When MnCuO₂ (#2) (ε = +2% along [100], all other strain components zero) is calculated with vdW-DF2, the total magnetic moment per atom is 0.00 μB/atom. When ordered CrCo₂Sn₀.₇₅Si₀.₂₅ (#166) is calculated with PBEsol, the total magnetic moment per atom is 1.00 μB/atom. When Mg2Mn2S3Se (Cm) (+1% uniaxial strain along [001]) is calculated with TASK, the total magnetic moment per atom is 0.00 μB/atom. When InFe₇N₂ (#225) (+0.75% isotropic strain within the (001) plane) is calculated with PBEsol (remark: doubtful), the total magnetic moment per atom is 1.34 μB/atom. We ran WC on Heusler Co₂MnSi and found that its total magnetic moment per atom is 1.25 μB/atom. When it is measured, the saturation moment per atom is 1.25 μB (L2_1 Heusler). We ran r²SCAN-L on VSe₅ (#63) (spin-polarized, FM) and found that its total magnetic moment per atom is 0.17 μB/atom. When ScNi4Co (F-43m) is calculated with OFR2, the total magnetic moment per atom is 0.49 μB/atom. When VSe2 (P-3m1) (spins ferromagnetic) is calculated with LDA (remark: doubtful), the total magnetic moment per atom is 0.00 μB/atom. When Al₂NiFe₄ (#166) (under 2 GPa) is calculated with PBEsol, the total magnetic moment per atom is 1.13 μB/atom. When GdOH (#166) (lattice fixed to that of AcOH) is calculated with r2SCAN, the total magnetic moment per atom is 2.33 μB/atom. When Al₄Co₅ (#139) is calculated with mBEEF (remark: doubtful), the total magnetic moment per atom is 0.50 μB/atom. We ran HSE06 on VNbCr₂O₈ (#47) and found that its total magnetic moment per atom is 0.50 μB/atom. We ran r2SCAN on CoSrBa₂Se₆ (#225) and found that its total magnetic moment per atom is 0.07 μB/atom. When MoRb₂Br₅I (#107) is calculated with HSE06, the total magnetic moment per atom is 0.22 μB/atom. We ran TM on Au₂Ti (#139) (+2.4% [100]/[001] shear strain) and found that its total magnetic moment per atom is 0.13 μB/atom. When Nb₂CoO₆ (#12) is calculated with TASK, the total magnetic moment per atom is 0.33 μB/atom. When MgFe2B2 (I4/mmm) is calculated with PBEsol, the total magnetic moment per atom is 0.00 μB/atom. When ZnRuBa₂O₆ (#225) is calculated with PBEsol (remark: not the ground state), the total magnetic moment per atom is 0.20 μB/atom. When L21 AlCo₂Nb (ε = -1.5% along [001], all other strain components zero) is calculated with vdW-DF2, the total magnetic moment per atom is 0.50 μB/atom. As measured, unstrained AlCo2Nb (Fm-3m) has a saturation moment per atom of 0.338 μB (at 4.2 or 5 K). When NbTaFeO₆ (#8) (all spins aligned parallel) is calculated with PBEsol+U, the total magnetic moment per atom is 0.44 μB/atom. When AlB2-type MnB₂ is calculated with HSE06 (remark: not the ground state), the total magnetic moment per atom is 1.11 μB/atom. When MnB2 (P6/mmm) is measured, the saturation moment per atom is 0.0833 μB (AlB2 type, bulk magnetic measurements). We ran PBEsol on Ni2CoCuIn2 (P3m1) (on the lattice of Ni2AgCuIn2) and found that its total magnetic moment per atom is 0.17 μB/atom. When RuFe₆Ge (#123) is calculated with PBEsol, the total magnetic moment per atom is 1.63 μB/atom. When MnHf₄ (#72) (-1% isotropic strain within the (001) plane) is calculated with BEEF-vdW, the total magnetic moment per atom is 0.09 μB/atom.